Calculated properties

Calculations on an isolated sheet of CaCl2 with PBEsol yield an ionization potential of 8.17 eV.
Measurements on MgSiO3 (R-3) find a formation enthalpy of -1486.6 kJ/mol (ilmenite, 298.15 K). With SevenNet-l3i5 (machine-learned potential), we obtain for MgSiO3 ilmenite a formation energy of -2.69 eV per atom.